When the (110) surface of W3Cr2 (P4/mmm) (8.6 Å film) is calculated with TM (remark: doubtful: it includes the strain energy of another functional's geometry), the γ_surf is 3.81 J/m2. When a lithium-on-palladium substitution (Li_Pd) in BaGa6Pd (P4/mmm) (1-in-4 replacement) is calculated with rev-vdW-DF2, the N(E) within ~0.4 eV of E_F is 0.325 states/eV per atom. We ran PBEsol on the AlBa2PSi(010) surface (P21/m) (17.3-Å-thick slab) and found that its γ_surf is 0.72 J/m2. We ran Stillinger-Weber (force field) on Zn4STe2Se (Pm) and found that its polycrystalline shear modulus in the Voigt-Reuss-Hill approximation is 32.36 GPa, its polycrystalline Young's modulus (Hill) is 85.60 GPa, its largest normal-mode wavenumber at the simulation cell's Brillouin-zone center is 413.2 cm^-1, its ΔE_mix vs. R3m Zn4STe3 and R3m Zn4SSe3 is 9.219 meV per atom, its isotropic Poisson ratio (VRH) is 0.323 and its longitudinal acoustic velocity (polycrystalline average) is 4.856 km/s. We ran r2SCAN+rVV10 on a neutral Re-on-Se antisite (site 1 of 4) in NbW2ReSe8 (Imm2) (24-atom cell, from the pure elements) and found that its defect formation energy is 5.75 eV. When a neutral vacancy on the selenium sublattice (V_Se) (site 4 of 5) in BiSbSe5Sn2 (Cm) (36-atom supercell, elemental reference states) is calculated with optB88-vdW (remark: doubtful: it includes the strain energy of another functional's geometry), the defect formation energy is 1.65 eV. When KNa3Nb4O12 (Im-3m) is calculated with r2SCAN, the mean atomic volume is 12.4 Å^3/atom. We ran optB88-vdW on an antimony-on-tantalum substitution (Sb_Ta) (next to 13 Ta and 1 Te) in a sheet of Ta5Te2 (1-in-20 replacement) and found that its N(E) within ~0.4 eV of E_F is 0.632 states/eV per atom. We ran optB88-vdW on BaNiO6SbSr (F-43m) and found that its formation energy per atom is -2.14 eV per atom. We ran r2SCAN on Ba3MoO6 (C2/m) and found that its unit-cell edge length a is 10.50 Å, its cell parameter along the b axis is 6.090 Å and its cell length c is 6.315 Å. When a germanium-on-silicon substitution (Ge_Si) in tetragonal SiU3 (12.5% Ge doping) is calculated with TM, the N(E) within ~0.4 eV of E_F is 2.149 states/eV per atom. We ran HSE06 on a bismuth-on-arsenic substitution (Bi_As) in As4Be2SiSn (I-4) (25% Bi doping) and found that its unit-cell edge length a is 5.626 Å, its cell length c is 11.26 Å, its average nearest-neighbor distance at the 4-coordinate dopant site is 2.606 Å and its volume change per atom is 8.967 %. When Pd substituting for Co in MoRu10Co (R-3) (1 in 4) is calculated with r2SCAN, the ΔE_sub is -0.28 eV. We ran PET-OMat-S (machine-learned potential) on a neutral vacancy on the silver sublattice (V_Ag) in Ag2AuCa4 (R-3m) (28-atom supercell, elemental reference states) and found that its defect formation energy is 0.97 eV. We ran vdW-DF3-opt2 on a gallium-on-mercury substitution (Ga_Hg) (site 1 of 2) in Cd3Hg2MgS6 (Cm) (1-in-6 replacement) (remark: doubtful: it includes the strain energy of another functional's geometry) and found that its ΔE_sub is -0.63 eV. We ran HSE06 on the As2BaP(001) surface (C2/m) (4.5-Å-thick slab) and found that its conduction band minimum below the vacuum level is 1.81 eV.